crystal, case, functional, remark, result
amorphous In-Ga oxide (In:Ga = 1:1), "In atom (bonded to 6 O at 2.13 to 2.45 Å), defect-free, quenched sample 1", r²SCAN, "such values missed their lab check, which had only other elements; a learned potential made the glass", indium-115 quadrupolar coupling C_Q 126 MHz; EFG asymmetry parameter η 0.81
amorphous InGaZnO4 with a low mass density of 5.24 g cm⁻³, "In atom (bonded to 5 O; 3.50 Å from the defect) at interstitial H (charge +1; as a hydroxyl; nearest metals Zn at 2.4 Å, In at 2.6 Å, Zn at 2.6 Å, Zn at 2.8 Å and In at 2.9 Å)", HSE06 on r2SCAN geometries, "such values missed their lab check, which had only other elements; a learned potential made the glass; the sign means little, as η is near 1", indium-115 quadrupolar coupling C_Q -227 MHz